Simulation summary

We ran r2SCAN on tetragonal TiCu2Au3 [P4/mmm] and found that its mean interband ε2 from 800 to 2500 nm is 40.
When orthorhombic Sc2CoAuGa4 [Amm2] is calculated with r2SCAN, the mean interband ε2 from 800 to 2500 nm is 28.
We ran r2SCAN on TaPd3Au [C2/m] and found that its mean interband ε2 from 800 to 2500 nm is 36.
When tetragonal Ti4RhIn3 [P4/mmm] is calculated with r2SCAN, the mean interband ε2 from 800 to 2500 nm is 34.
We ran r2SCAN on orthorhombic Pd5PtBi2 [Pbam] and found that its mean interband ε2 from 800 to 2500 nm is 21.
We ran r2SCAN on trigonal ScHf3N2 [P-3m1] and found that its mean interband ε2 from 800 to 2500 nm is 18.
We ran r2SCAN on tetragonal CaPd3P [P4/nmm] and found that its mean interband ε2 from 800 to 2500 nm is 26.
When orthorhombic SrNi6Sn6 [Immm] is calculated with r2SCAN, the mean interband ε2 from 800 to 2500 nm is 33.
When La3Ni2Cu2Si4 [Immm] is calculated with r2SCAN, the mean interband ε2 from 800 to 2500 nm is 29.
When tetragonal ZrNi2Ge3 [I4/mmm] is calculated with r2SCAN, the mean interband ε2 from 800 to 2500 nm is 28.
We ran r2SCAN on Sc3Cu2Ga7 [R-3m] and found that its mean interband ε2 from 800 to 2500 nm is 29.
When tetragonal Sc2MgRh4Al [P4/mmm] is calculated with r2SCAN, the mean interband ε2 from 800 to 2500 nm is 41.